InTe in R3m by r²SCAN+rVV10 => electron density of states mass 0.66 m_e, effective density of conduction states at 300 K 1.3e+19 per cm³, distance to the next conduction band 0.80 eV, hole mass 0.24 m_e, hole density of states mass 0.44 m_e, effective density of valence states at 300 K 7.4e+18 per cm³; vs lab value: InTe (tetragonal, I4/mcm): hole mass = 0.26 m_e